DFT results

tetragonal zinc gallium telluride (P-42m) by r2SCAN+rVV10 -> n(Zn 3d) per atom summed over filled states 10, Zn 3d-band center vs. VBM (occupied states) -6.91 eV, n(Ga 4s) per atom summed over filled states 1.2, Ga 4s-band center vs. VBM (occupied states) -6.98 eV, n(Ga 4p) per atom summed over filled states 1.9, n(Te 5s) per atom summed over filled states 1.7
orthorhombic BaNiAs2 (Cmcm) by DFT-r2SCAN -> n(Ba 5p) per atom summed over filled states 6.0, EF-referenced center of mass of the occupied Ba 5p partial DOS -13.21 eV, n(Ni 3d) per atom summed over filled states 8.9, EF-referenced center of mass of the occupied Ni 3d partial DOS -1.84 eV, n(As 4s) per atom summed over filled states 1.8, EF-referenced center of mass of the occupied As 4s partial DOS -10.88 eV